Simulation summary

compound & system & method & remark & result \\
\hline
M-phase (P21/c) ZrO2 (001) film with 6 layers of metal ions and vacuum on both sides & 2×1 in-plane supercell, bare slab, 2 Y replacing Zr plus 1 O vacancy in a 54 Å² cell, dopants in the topmost cation layer & LDA on r2SCAN+rVV10 geometries & not checked against measurements & solution energy E_sol with respect to C-type Y2O3 and monoclinic ZrO2 -0.247 eV per Y; dopant-induced shift in the vacuum-level step ΔE_vac (dopant side minus far side) -1.11 eV \\
slab model of the tetragonal Hf0.5Zr0.5O2 (101) surface (P42/nmc, free-standing, 6 cation layers) & indexed on a 3.6 × 3.6 × 5.2 Å cell, Hf and Zr in alternate planes, 1×2 cell, bare, doped with 2 Y for Hf and 1 O vacancy per 90 Å² cell, dopants in the outermost cation layer at the face with the lower vacuum level before doping & r2SCAN+rVV10 & not checked against measurements; the doped film is only metastable & solution energy E_sol with respect to C-type Y2O3 and monoclinic HfO2 -1.029 eV per Y; change with doping in E_vac(high) − E_vac(low), with high and low denoting the faces as ranked before doping 0.38 eV \\